Simulation summary

amorphous Ga-Zn oxide (Ga:Zn = 1:1), O atom (bonded to 3 Ga; 3.64 Å from the defect) at interstitial H (charge -1; as H on metal; nearest metals Zn at 1.7 Å, Ga at 1.8 Å, Zn at 3.1 Å, Zn at 3.2 Å and Ga at 3.2 Å) | r²SCAN (remark: not checked against measurements; a learned potential made the glass; usually not the lowest form at this charge; without the cell's charged background, about 0.2 eV higher per unit of positive charge; with the core hole its sign may differ) | initial-state chemical shift of the O 1s binding energy from its mean in the defect-free film: -0.03 eV | O 1s binding energy shift without final-state effects, relative to the same atom in the absence of the defect: -0.07 eV
non-crystalline In-Zn oxide of metal composition In:Zn = 2:1, O atom (bonded to 2 In and 2 Zn; 2.40 Å from the defect) at interstitial H (charge -1; as a hydroxyl; nearest metals Zn at 2.5 Å, Zn at 2.7 Å, In at 2.7 Å, In at 3.0 Å and In at 3.0 Å) | r²SCAN (remark: not checked against measurements; a learned potential made the glass; the structure isn't a minimum in HSE06; it may ionize in a larger cell; metals trap two of the electrons, and in HSE06 such forms are almost never as stable as charge +1; includes a lasting rearrangement of the glass; without the cell's charged background, about 0.2 eV higher per unit of positive charge; with the core hole its sign may differ) | initial-state chemical shift of the O 1s binding energy from its mean in the defect-free film: -0.14 eV | O 1s binding energy shift without final-state effects, relative to the same atom in the absence of the defect: 0.02 eV
amorphous In2O3 (a-In2O3), O atom (bonded to 4 In; 3.27 Å from the defect) at interstitial H (charge -1; as a hydroxyl; nearest metals In at 2.6 Å, In at 2.7 Å, In at 2.7 Å, In at 2.8 Å and In at 2.9 Å) | r²SCAN (remark: not checked against measurements; a learned potential made the glass; it may ionize in a larger cell; metals trap two of the electrons, and in HSE06 such forms are almost never as stable as charge +1; includes a lasting rearrangement of the glass; without the cell's charged background, about 0.2 eV higher per unit of positive charge; with the core hole its sign may differ) | initial-state chemical shift of the O 1s binding energy from its mean in the defect-free film: 0.24 eV | O 1s binding energy shift without final-state effects, relative to the same atom in the absence of the defect: -0.26 eV
non-crystalline Ga-Zn oxide of metal composition Ga:Zn = 5:1, O atom (bonded to 3 Ga; to 4 Ga without the defect; 3.52 Å from the defect) at interstitial H (charge +1; as a hydroxyl; nearest metals Ga at 2.3 Å, Ga at 2.4 Å, Ga at 2.6 Å, Zn at 2.6 Å and Ga at 3.1 Å) | r²SCAN (remark: not checked against measurements; a learned potential made the glass; without the cell's charged background, about 0.2 eV higher per unit of positive charge; with the core hole its sign may differ) | initial-state chemical shift of the O 1s binding energy from its mean in the defect-free film: 0.12 eV | O 1s binding energy shift without final-state effects, relative to the same atom in the absence of the defect: 0.29 eV